{"formula": "amorphous In-Ga-Zn oxide (In:Ga:Zn = 1:4:1)", "case": "O atom (bonded to 3 Ga; 3.54 Å from the defect) at an O vacancy (charge 0; the missing O was bonded to 2 Ga and 1 Zn; nearest metals Zn at 1.3 Å, Ga at 1.5 Å, Ga at 2.9 Å, Ga at 3.2 Å and Ga at 3.3 Å)", "xc": "r2SCAN", "remark": "such values missed their lab check; a learned potential made the glass", "NQCC C_Q for ¹⁷O [MHz]": 5.27, "asymmetry parameter of the nuclear quadrupole interaction": 0.14}
{"formula": "amorphous In-Ga oxide (In:Ga = 1:5)", "case": "Ga atom (bonded to 4 O; 2.66 Å from the defect) at an O vacancy holding two H (charge +2; as one H on metal and a hydroxyl; the missing O was bonded to 1 In and 2 Ga; nearest metals Ga at 1.8 Å, Ga at 1.9 Å, In at 2.3 Å, Ga at 3.1 Å and Ga at 3.3 Å)", "xc": "r2SCAN", "remark": "not checked against measurements; a learned potential made the glass; without the cell's charged background, about 0.2 eV higher per unit of positive charge; with the core hole its sign may differ", "initial-state Ga 1s core-level binding energy shift relative to the Ga average in the defect-free film [eV]": 0.32, "Ga 1s BE shift (initial state only, same atom, defective minus pristine) [eV]": 0.09}
{"formula": "SiO2/Si0.5Ge0.5(001) strained to Si", "case": "Si dangling bond (backed by two Si and one Ge, a model of the Pb1 centre) near the interface, 1.0 Å into the Si0.5Ge0.5 from interface 1, total charge 0, reaction: Si• + HCl → Si-Cl + H", "xc": "HISS + transition-state theory with a kT/h prefactor", "remark": "one path at one site in one model; a route with other bond changes is lower; not checked against measurements", "log10(k_f/s⁻¹) with zero-point energy correction at 125 °C": -6.9, "log10(k_f/s⁻¹) with zero-point energy correction at 400 °C": 1.4, "log10(k_rev/s⁻¹) with zero-point energy correction at 125 °C": 6.4, "log10(k_rev/s⁻¹) with zero-point energy correction at 400 °C": 9.3}
{"formula": "4H-carborundum", "case": "platinum at an interstitial site (Pt_i), 4H polytype, charge -2, atom: Pt with 3 C at 2.03 to 2.38 Å and 5 Si at 2.15 to 2.57 Å, part of the defect", "xc": "PBEsol ΔSCF on r²SCAN geometries", "remark": "such values missed their lab check, which had only other elements", "Pt 4f XPS chemical shift vs. interstitial Pt (q = 0) [eV]": -1.26}